Simulation summary

Experimentally, MgO (Fm-3m) has a mean surface energy of 1 J/m² (298 K). We ran DFT-PBEsol on the (110) surface of MgO (space group Fm-3m) (4.5 Å film) (remark: doubtful: it includes the strain energy of another functional's geometry) and found that its surface energy is 2.43 J/m2.